Computed values

r2SCAN meta-GGA run on hexagonal Cr2AlB6 (P6/mmm) finished: μ_Cr = 1.79 Bohr magnetons
r2SCAN meta-GGA run on monoclinic Mg2MnAu8 (C2/m) finished: μ_Mn = 4.33 Bohr magnetons
r2SCAN+rVV10 run on monoclinic Tl3Sc2PaTe6 (C2/m) finished: μ_Sc = 0.16 Bohr magnetons, μ_Pa = 1.33 Bohr magnetons
r2SCAN+U run on monoclinic vanadium(III) sulfate (V2(SO4)3) (C2/c) finished: μ_V = 1.55 Bohr magnetons
r2SCAN+U run on K2WF6 (P42/mnm) finished: μ_W = 0.93 Bohr magnetons
r2SCAN+U run on monoclinic K2Sr2NpO6 (C2/m) finished: μ_Np = 1.07 Bohr magnetons
r2SCAN meta-GGA run on tetragonal ScRhPt6 (P4/mmm) finished: μ_Rh = 1.04 Bohr magnetons
r2SCAN meta-GGA run on orthorhombic CoPd2 (Pnma) finished: μ_Co = 2.28 Bohr magnetons
r2SCAN meta-GGA run on Co3Ge (Pm-3m) finished: μ_Co = 1.68 Bohr magnetons
r2SCAN+U run on Ag2CuNpO6 (C2/m) finished: μ_Ag = -0.06 Bohr magnetons, μ_Cu = 0.25 Bohr magnetons, μ_Np = 0.15 Bohr magnetons
r2SCAN+U+rVV10 run on tetragonal CuSb2Xe4F20 (I-4) finished: μ_Cu = 0.80 Bohr magnetons
r2SCAN meta-GGA run on orthorhombic Sc2Mn5B4 (Fmmm) finished: μ_Sc = -0.21 Bohr magnetons, μ_B = -0.14 Bohr magnetons